r2SCAN+rVV10 predicts that monoclinic HfO2 (P21/c) missing 1.56% of its O atoms, with the resulting vacancies uncompensated (clamped to the polar phase's (001) plane at +2% biaxial strain, in its own lowest orientation, Hf32O63 cell) (remark: not checked against measurements) has a shortest edge length of the pseudo-cubic unit cell of 5.113 angstrom, a second-longest pseudocubic lattice parameter of 5.117 angstrom and a long-axis lattice parameter of the pseudocubic cell of 5.334 angstrom.
DFT (LDA) gives tetragonal (P42/nmc) ZrO2 with Ag on 6.25% of the cation sites and compensating vacancies on 4.69% of the O sites (stress-free, one quasi-random Zr30Ag2O61 cell) (remark: not checked against measurements) a shortest edge length of the pseudo-cubic unit cell of 5.050 angstrom, a second-longest pseudocubic lattice parameter of 5.054 angstrom and a long-axis lattice parameter of the pseudocubic cell of 5.084 angstrom.
DFT (PBEsol) gives antipolar orthorhombic (Pbca) ZrO2 with Y on 6.25% of the cation sites, Gd on 6.25% of the cation sites and compensating vacancies on 3.12% of the O sites (stress-free, one quasi-random Zr28Y2Gd2O62 cell) (remark: not checked against measurements) a shortest edge length of the pseudo-cubic unit cell of 5.091 angstrom, a second-longest pseudocubic lattice parameter of 5.134 angstrom and a long-axis lattice parameter of the pseudocubic cell of 5.226 angstrom.
DFT (PBEsol) predicts that monoclinic Hf0.25Zr0.75O2 (P21/c) missing 6.25% of its O atoms, with the resulting vacancies uncompensated (stress-free, one quasi-random Zr24Hf8O60 cell) (remark: not checked against measurements) has a shortest edge length of the pseudo-cubic unit cell of 5.102 angstrom, a second-longest pseudocubic lattice parameter of 5.206 angstrom and a long-axis lattice parameter of the pseudocubic cell of 5.258 angstrom.
DFT (PBEsol) predicts that t-phase HfO2 (P42/nmc) with 12.5% Al (cation-site basis) and 3.12% compensating O vacancies (O-site basis) (clamped to the polar phase's (001) plane at +2% biaxial strain, in its own lowest orientation, one quasi-random Hf28Al4O62 cell) (remark: not checked against measurements; the tetragonal cell is distorted, and is tetragonal only on average) has a shortest edge length of the pseudo-cubic unit cell of 4.963 angstrom, a second-longest pseudocubic lattice parameter of 5.076 angstrom and a long-axis lattice parameter of the pseudocubic cell of 5.348 angstrom.
r2SCAN+rVV10 predicts that monoclinic HfO2, space group P21/c, doped with aluminum (6.25% of cation sites) and containing 1.56% compensating oxygen vacancies (clamped to the polar phase's (111) plane at +3% biaxial strain, in its own lowest orientation, one quasi-random Hf30Al2O63 cell) (remark: not checked against measurements) has a shortest edge length of the pseudo-cubic unit cell of 4.957 angstrom, a second-longest pseudocubic lattice parameter of 5.120 angstrom and a long-axis lattice parameter of the pseudocubic cell of 5.278 angstrom.
DFT (PBEsol) gives polar orthorhombic ZrO2 (space group 29) with cation-site Mg at 3.12% and compensating O vacancies on 1.56% of the O sublattice (clamped to the polar phase's (001) plane at -2% biaxial strain, in its own lowest orientation, one quasi-random Zr31MgO63 cell) (remark: not checked against measurements) a shortest edge length of the pseudo-cubic unit cell of 4.948 angstrom, a second-longest pseudocubic lattice parameter of 5.143 angstrom and a long-axis lattice parameter of the pseudocubic cell of 5.271 angstrom.
DFT (LDA) gives tetragonal Hf0.5Zr0.5O2 (P42/nmc) (clamped to the polar phase's (101) plane at +3% biaxial strain, in its own lowest orientation, one quasi-random Hf16Zr16O64 cell) (remark: not checked against measurements; the tetragonal cell is distorted, and is tetragonal only on average) a shortest edge length of the pseudo-cubic unit cell of 5.015 angstrom, a second-longest pseudocubic lattice parameter of 5.134 angstrom and a long-axis lattice parameter of the pseudocubic cell of 5.147 angstrom.
DFT (r2SCAN) gives (Gd, Sc)-codoped Pbcn HfO2 with 6.25% Gd and 6.25% Sc on the cation sublattice and 3.12% compensating vacancies on the O sublattice (stress-free, one quasi-random Hf28Gd2Sc2O62 cell) (remark: not checked against measurements) a shortest edge length of the pseudo-cubic unit cell of 4.984 angstrom, a second-longest pseudocubic lattice parameter of 5.231 angstrom and a long-axis lattice parameter of the pseudocubic cell of 5.677 angstrom.
DFT (PBEsol) gives monoclinic HfO2 (P21/c) missing 4.69% of its O atoms, with the resulting vacancies uncompensated (stress-free, Hf32O61 cell) (remark: not checked against measurements) a shortest edge length of the pseudo-cubic unit cell of 5.087 angstrom, a second-longest pseudocubic lattice parameter of 5.178 angstrom and a long-axis lattice parameter of the pseudocubic cell of 5.243 angstrom.
r2SCAN+rVV10 gives tetragonal (P42/nmc) ZrO2 with Y on 6.25% of the cation sites, compensating vacancies on 1.56% of the O sites and uncompensated vacancies on 3.12% of the O sites (stress-free, one quasi-random Zr30Y2O61 cell) (remark: not checked against measurements) a shortest edge length of the pseudo-cubic unit cell of 5.091 angstrom, a second-longest pseudocubic lattice parameter of 5.102 angstrom and a long-axis lattice parameter of the pseudocubic cell of 5.170 angstrom.
DFT (LDA) gives monoclinic ZrO2, space group P21/c, doped with cadmium (6.25% of cation sites) and containing 3.12% compensating oxygen vacancies (stress-free, one quasi-random Zr30Cd2O62 cell) (remark: not checked against measurements) a shortest edge length of the pseudo-cubic unit cell of 5.109 angstrom, a second-longest pseudocubic lattice parameter of 5.158 angstrom and a long-axis lattice parameter of the pseudocubic cell of 5.272 angstrom.